RPBE + dilute-defect thermodynamics run on Al₃V (space group I4/mmm, no. 139), Al-rich by 0.2 at.%, D0_22 phase (remark: the same calculation in r2SCAN missed its lab check on diffusion in compounds; uses lower magnetic states in which it wasn't relaxed) finished: effective activation energy at 300 °C of diffusion by the V vacancy, formation plus migration (in the basal plane) = 3.46 eV, effective activation energy at 300 °C of diffusion by the Al antisite-vacancy pair, formation plus migration (in the basal plane) = 3.70 eV, effective activation energy at 300 °C of diffusion by the V antisite-vacancy pair, formation plus migration (in the basal plane) = 5.56 eV